Calculated properties

Within MACE-MPA-0 (machine-learned potential), Y6GeTe3Se2 in C2/m (remark: without LO-TO splitting) is found to have a highest-frequency Γ mode without LO–TO splitting of 196 1/cm.
Within rev-vdW-DF2, PoBiBr in P3m1 (+2% uniaxial strain along [11-20]) is found to have a median of the energy distribution of optical transitions of 2.778 eV.
Within MS-PBEl, V6AlGa in P-4m2 is found to have a net magnetization of 0.36 Bohr magnetons per atom.
rhombohedral La6TaO12 in R-3 was studied in SevenNet-l3i5 (machine-learned potential), where its lowest optical-branch frequency at the BZ center (negative for an imaginary mode) equals 79.64 1/cm.
Within hybrid DFT (HSE06), orthorhombic YAlC in Cmcm is found to have a density of electronic states g(E) within roughly 0.2 eV on either side of the Fermi level of 0.097 states/eV per atom.
monoclinic LaYTa2O8 in C2 ((001) biaxial strain, ε = +1%) was studied in DFT-PBEsol (remark: doubtful), where its conduction-band effective mass equals 1.31 m0.
HfTiTe4 in Imma was studied in rVV10, where its density of electronic states g(E) within roughly 0.4 eV on either side of the Fermi level equals 0.453 states/eV per atom and its energy difference ΔE with respect to the P2/c phase equals 28.78 meV/atom.
cubic FrKAlAgCl6 in F-43m was studied in DFT-PBEsol, where its direction-averaged optical dielectric constant equals 3.490, its E_onset (α = 10 μm⁻¹) equals 4.679 eV, its spectral reflectance at 589 nm equals 11.44 %, its RI at 589 nm equals 2.022, its 589 nm extinction coefficient equals 0.004 and its RI at 193 nm equals 2.124.
tetragonal Sr2PdCd in P4/mmm was studied in vdW-DF2, where its formation energy per atom equals -0.70 eV atom⁻¹.
tetragonal Zr2WC2 in P4/mbm was studied in hybrid DFT (HSE06) (remark: without LO-TO splitting), where its highest-frequency Γ mode without LO–TO splitting equals 568 1/cm.
orthorhombic ScNbO4 in Cmmm was studied in DFT-PBEsol, where its unit-cell parameter a equals 6.647 Å, its length of lattice vector b equals 6.833 Å, its cell parameter along the c axis equals 3.110 Å, its mass per unit volume equals 4.745 g cm⁻³, its ⟨d_NN⟩ equals 1.992 Å and its shortest bond length from O to its first coordination sphere equals 1.950 Å.
rhombohedral GaB4NP4 in R3m was studied in SCAN+rVV10, where its density of electronic states g(E) within roughly 0.2 eV on either side of the Fermi level equals 0.111 states/eV per atom.